Task: estimate the optB88-vdW result for a 2D form of Ge2BiSb3Te8 in Cm, monoclinic (2 layers) (remark: doubtful).
Answer: electron affinity 4.27 eV